When an O atom (bonded to 4 Ga; 2.79 Å from the defect) at an O vacancy holding two H (charge 0; as two H on metals; the missing O was bonded to 3 Ga; nearest metals Ga at 1.6 Å, Ga at 1.8 Å, Ga at 2.7 Å, Ga at 2.8 Å and Ga at 3.4 Å) in Ga2O3 in the amorphous phase is calculated with HSE06 on r²SCAN geometries (remark: such values missed their lab check; a learned potential made the glass), the quadrupole coupling C_Q of ¹⁷O is 2.49 MHz.

We ran r²SCAN on an O atom (bonded to 2 In and 1 Ga at 1.83 to 2.17 Å) in amorphous indium gallium oxide with an atomic In:Ga ratio of 1:1 (defect-free, melt-quenched sample 3) (remark: such values missed their lab check; a learned potential made the glass) and found that its quadrupole coupling C_Q of ¹⁷O is 4.84 MHz and its field-gradient asymmetry η is 0.86.

When an O atom (neighbours In at 2.18 Å (which has 5 O), In at 2.22 Å (5 O), In at 2.36 Å (6 O), In at 2.39 Å (5 O); 2.61 Å from the defect) at an O vacancy holding one H (charge +1; as H on metal; the missing O was bonded to 3 In and 1 Ga; nearest metals Ga at 2.0 Å, In at 2.3 Å, In at 2.4 Å, In at 2.5 Å and In at 2.9 Å) in amorphous In-Ga-Zn oxide (In:Ga:Zn = 3:1:1) is calculated with LAK on r²SCAN geometries (remark: such values missed their lab check; a learned potential made the glass), the quadrupole coupling C_Q of ¹⁷O is 1.97 MHz and the field-gradient asymmetry η is 0.20.

When an O atom (bonded to 2 In and 1 Zn at 1.96 to 2.11 Å) in amorphous phase of InGaZnO4 (3 K/ps quench) (defect-free, melt-quenched sample 8) is calculated with r²SCAN (remark: such values missed their lab check; a learned potential made the glass; the sign means little, as η is near 1), the quadrupole coupling C_Q of ¹⁷O is 4.78 MHz and the field-gradient asymmetry η is 0.94.

When an O atom (bonded to 4 In; 3.39 Å from the defect) at interstitial H (charge -1; as a hydroxyl; nearest metals In at 2.6 Å, Ga at 2.7 Å, In at 2.7 Å, In at 2.7 Å and In at 2.8 Å) in a-InGaZnO (In:Ga:Zn = 10:1:1) is calculated with r²SCAN (remark: such values missed their lab check; a learned potential made the glass; it may ionize in a larger cell; metals trap two of the electrons, and in HSE06 such forms are almost never as stable as charge +1), the quadrupole coupling C_Q of ¹⁷O is 1.38 MHz and the field-gradient asymmetry η is 0.23.

When an O atom (neighbours Ga at 1.83 Å (which has 4 O), Zn at 2.05 Å (5 O), Zn at 2.06 Å (4 O), In at 2.20 Å (6 O); 3.7 Å from the defect) at an O vacancy holding one H (charge +1; as H on metal; the missing O was bonded to 2 In, 1 Ga and 1 Zn; nearest metals In at 1.8 Å, Zn at 2.2 Å, Ga at 2.2 Å, In at 2.5 Å and Zn at 3.4 Å) in amorphous In-Ga-Zn oxide (In:Ga:Zn = 1:3:6) is calculated with r²SCAN (remark: such values missed their lab check; a learned potential made the glass; includes a lasting rearrangement of the glass), the quadrupole coupling C_Q of ¹⁷O is -3.34 MHz and the field-gradient asymmetry η is 0.59.

We ran r²SCAN on an O atom (bonded to 2 In and 1 Ga; 1.73 Å from the defect) at an O vacancy holding two H (charge +2; as one H on metal and a hydroxyl; the missing O was bonded to 2 In and 1 Zn; nearest metals In at 2.0 Å, In at 2.1 Å, Zn at 2.3 Å, In at 3.2 Å and Zn at 3.3 Å) in a-InGaZnO (In:Ga:Zn = 5:1:3) (remark: such values missed their lab check; a learned potential made the glass) and found that its quadrupole coupling C_Q of ¹⁷O is 3.10 MHz and its field-gradient asymmetry η is 0.62.

When an O atom (bonded to 4 Zn; 3.22 Å from the defect) at an O vacancy (charge 0; the missing O was bonded to 1 In, 1 Ga and 2 Zn; nearest metals Ga at 1.6 Å, Zn at 1.7 Å, In at 2.4 Å, Zn at 2.6 Å and Zn at 3.3 Å) in amorphous In-Ga-Zn oxide (In:Ga:Zn = 1:1:4) is calculated with HSE06 on r²SCAN geometries (remark: such values missed their lab check; a learned potential made the glass), the quadrupole coupling C_Q of ¹⁷O is -2.71 MHz.

When an O atom (bonded to 2 In and 1 Ga at 1.83 to 2.28 Å) in a-InGaZnO (In:Ga:Zn = 3:1:2) (defect-free, melt-quenched sample 7) is calculated with LAK on r²SCAN geometries (remark: such values missed their lab check; a learned potential made the glass), the quadrupole coupling C_Q of ¹⁷O is 4.45 MHz.

We ran HSE06 on r²SCAN geometries on an O atom (bonded to 1 Ga and 2 Zn; 2.69 Å from the defect) at an O vacancy holding one H (charge +1; as H on metal; the missing O was bonded to 2 In and 1 Zn; nearest metals In at 2.0 Å, Zn at 2.1 Å, In at 2.1 Å, Ga at 3.5 Å and In at 3.5 Å) in a-InGaZnO (In:Ga:Zn = 4:2:3) (remark: such values missed their lab check; a learned potential made the glass; the sign means little, as η is near 1) and found that its quadrupole coupling C_Q of ¹⁷O is 3.49 MHz.

When an O atom (bonded to 1 Ga and 2 Zn at 1.83 to 1.94 Å) in a-InGaZnO (In:Ga:Zn = 1:1:2) (defect-free, melt-quenched sample 4) is calculated with HSE06 on r²SCAN geometries (remark: such values missed their lab check; a learned potential made the glass), the quadrupole coupling C_Q of ¹⁷O is 5.09 MHz.

We ran LAK on r²SCAN geometries on an O atom (bonded to 2 Ga and 1 Zn; 3.38 Å from the defect) at interstitial H (charge +1; as a hydroxyl; nearest metals Ga at 2.5 Å, Zn at 2.6 Å, Zn at 2.6 Å, Zn at 2.7 Å and Zn at 2.7 Å) in a-InGaZnO (In:Ga:Zn = 1:3:2) (remark: such values missed their lab check; a learned potential made the glass) and found that its quadrupole coupling C_Q of ¹⁷O is 5.01 MHz.

When an O atom (bonded to 3 In and 1 Zn at 2.00 to 2.41 Å) in a-InGaZnO (In:Ga:Zn = 4:1:1) (defect-free, melt-quenched sample 3) is calculated with r²SCAN (remark: such values missed their lab check; a learned potential made the glass), the quadrupole coupling C_Q of ¹⁷O is -0.93 MHz and the field-gradient asymmetry η is 0.73.

We ran LAK on r²SCAN geometries on an O atom (bonded to 3 Zn; 3.26 Å from the defect) at an O vacancy holding one H (charge +1; as H on metal; the missing O was bonded to 4 Zn; nearest metals Zn at 1.7 Å, Zn at 2.1 Å, Zn at 2.7 Å, Zn at 2.7 Å and Ga at 3.2 Å) in amorphous gallium zinc oxide with an atomic Ga:Zn ratio of 1:5 (remark: such values missed their lab check; a learned potential made the glass) and found that its quadrupole coupling C_Q of ¹⁷O is 4.33 MHz.

When an O atom (bonded to 3 In and 1 Zn; 2.84 Å from the defect) at interstitial H (charge +1; as a hydroxyl; nearest metals Zn at 2.3 Å, Zn at 2.4 Å, In at 2.4 Å, Zn at 2.4 Å and In at 2.8 Å) in amorphous In-Zn oxide (In:Zn = 1:2) is calculated with HSE06 on r²SCAN geometries (remark: such values missed their lab check; a learned potential made the glass), the quadrupole coupling C_Q of ¹⁷O is 2.56 MHz.

When an O atom (bonded to 3 In and 1 Ga; 2.96 Å from the defect) at an O vacancy (charge +2; the missing O was bonded to 1 In and 2 Ga; nearest metals Ga at 2.0 Å, Ga at 2.1 Å, In at 2.2 Å, Ga at 3.2 Å and In at 3.2 Å) in amorphous In-Ga oxide (In:Ga = 3:1) is calculated with LAK on r²SCAN geometries (remark: such values missed their lab check; a learned potential made the glass; the sign means little, as η is near 1), the quadrupole coupling C_Q of ¹⁷O is -2.33 MHz.

When an O atom (bonded to 4 Ga; 2.89 Å from the defect) at an O vacancy holding one H (charge +1; as H on metal; the missing O was bonded to 3 Ga; nearest metals Ga at 1.8 Å, Ga at 2.3 Å, Ga at 2.8 Å, Ga at 3.0 Å and Ga at 3.1 Å) in a-InGaZnO (In:Ga:Zn = 1:4:1) is calculated with LAK on r²SCAN geometries (remark: such values missed their lab check; a learned potential made the glass), the quadrupole coupling C_Q of ¹⁷O is 2.67 MHz.

We ran r²SCAN with semicore states on an O atom (bonded to 3 In at 2.08 to 2.10 Å) in In2O3 in the amorphous phase (defect-free, melt-quenched sample 4) (remark: such values missed their lab check; a learned potential made the glass) and found that its quadrupole coupling C_Q of ¹⁷O is 4.33 MHz.

When an O atom (bonded to 1 In and 2 Ga at 1.85 to 2.28 Å) in a-InGaZnO (In:Ga:Zn = 1:2:1) (defect-free, melt-quenched sample 3) is calculated with LAK on r²SCAN geometries (remark: such values missed their lab check; a learned potential made the glass), the quadrupole coupling C_Q of ¹⁷O is -2.88 MHz.

When an O atom (bonded to 1 In, 1 Ga and 1 Zn at 1.86 to 2.22 Å) in amorphous In-Ga-Zn oxide (In:Ga:Zn = 2:1:3) (defect-free, quenched sample 2) is calculated with HSE06 on r²SCAN geometries (remark: such values missed their lab check; a learned potential made the glass), the quadrupole coupling C_Q of ¹⁷O is 4.54 MHz.

We ran r²SCAN on an O atom (bonded to 1 In and 2 Ga; 2.16 Å from the defect) at interstitial H (charge -1; as a hydroxyl; nearest metals Ga at 2.4 Å, In at 2.6 Å, In at 2.7 Å, In at 3.2 Å and In at 3.2 Å) in a-InGaZnO (In:Ga:Zn = 2:2:1) (remark: such values missed their lab check; a learned potential made the glass; metals trap two of the electrons, and in HSE06 such forms are almost never as stable as charge +1; includes a lasting rearrangement of the glass) and found that its quadrupole coupling C_Q of ¹⁷O is 4.42 MHz and its field-gradient asymmetry η is 0.65.

We ran HSE06 on r²SCAN geometries on an O atom (bonded to 3 In and 1 Zn; 3.19 Å from the defect) at an O vacancy holding two H (charge 0; as two H on metals; the missing O was bonded to 1 In, 1 Ga and 1 Zn; nearest metals Zn at 1.9 Å, Ga at 1.9 Å, In at 2.3 Å, Zn at 3.4 Å and Zn at 3.5 Å) in a-InGaZnO (In:Ga:Zn = 5:1:6) (remark: such values missed their lab check; a learned potential made the glass) and found that its quadrupole coupling C_Q of ¹⁷O is 2.31 MHz.

We ran r²SCAN on an O atom (bonded to 1 In, 1 Ga and 1 Zn at 1.82 to 2.10 Å) in a-InGaZnO (In:Ga:Zn = 2:1:1) (defect-free, melt-quenched sample 5) (remark: such values missed their lab check; a learned potential made the glass) and found that its quadrupole coupling C_Q of ¹⁷O is 3.66 MHz and its field-gradient asymmetry η is 0.53.

When an O atom (neighbours Zn at 2.04 Å (which has 5 O), In at 2.06 Å (5 O), Zn at 2.15 Å (5 O), In at 2.21 Å (5 O); 2.55 Å from the defect) at interstitial H (charge -1; as H on metal; nearest metals In at 1.8 Å, Zn at 1.9 Å, In at 2.5 Å, In at 2.8 Å and Zn at 2.8 Å) in amorphous indium zinc oxide with an atomic In:Zn ratio of 1:1 is calculated with r²SCAN (remark: such values missed their lab check; a learned potential made the glass; usually not the lowest form at this charge; the sign means little, as η is near 1), the quadrupole coupling C_Q of ¹⁷O is 2.34 MHz and the field-gradient asymmetry η is 0.97.

We ran HSE06 on r²SCAN geometries on an O atom (bonded to 2 Ga and 1 Zn; 2.87 Å from the defect) at an O vacancy holding one H (charge -1; as H on metal; the missing O was bonded to 2 Ga and 2 Zn; nearest metals Zn at 1.9 Å, Ga at 2.1 Å, Ga at 2.1 Å, Zn at 2.2 Å and Zn at 3.2 Å) in amorphous gallium zinc oxide with an atomic Ga:Zn ratio of 1:1 (remark: such values missed their lab check; a learned potential made the glass; metals trap two of the electrons, and in HSE06 such forms are almost never as stable as charge +1) and found that its quadrupole coupling C_Q of ¹⁷O is 6.16 MHz.

We ran r²SCAN on an O atom (bonded to 3 In and 1 Zn; 2.87 Å from the defect) at interstitial H (charge -1; as a hydroxyl; nearest metals In at 2.5 Å, Zn at 2.6 Å, In at 2.7 Å, In at 2.9 Å and In at 2.9 Å) in amorphous indium zinc oxide with an atomic In:Zn ratio of 2:1 (remark: such values missed their lab check; a learned potential made the glass; it may ionize in a larger cell; metals trap two of the electrons, and in HSE06 such forms are almost never as stable as charge +1; includes a lasting rearrangement of the glass; the sign means little, as η is near 1) and found that its quadrupole coupling C_Q of ¹⁷O is 1.98 MHz and its field-gradient asymmetry η is 0.99.

We ran LAK on r²SCAN geometries on an O atom (bonded to 1 In and 3 Zn; 3.66 Å from the defect) at an O vacancy holding one H (charge +1; as H on metal; the missing O was bonded to 1 In and 3 Zn; nearest metals Zn at 2.0 Å, Zn at 2.0 Å, In at 2.4 Å, Zn at 2.4 Å and Zn at 3.2 Å) in amorphous In-Zn oxide (In:Zn = 1:3) (remark: such values missed their lab check; a learned potential made the glass; the sign means little, as η is near 1) and found that its quadrupole coupling C_Q of ¹⁷O is -1.40 MHz.

When an O atom (bonded to 1 In and 3 Zn at 1.97 to 2.13 Å) in amorphous In-Zn oxide (In:Zn = 1:5) (defect-free, quenched sample 1) is calculated with r²SCAN (remark: such values missed their lab check; a learned potential made the glass), the quadrupole coupling C_Q of ¹⁷O is -2.34 MHz and the field-gradient asymmetry η is 0.82.